YCu2Zn3 [P6/mmm]
functional: HISS
calculated band gap: 0.00 eV

Al4Se3SCl4 [P3m1]
functional: B3LYP
calculated band gap: 5.12 eV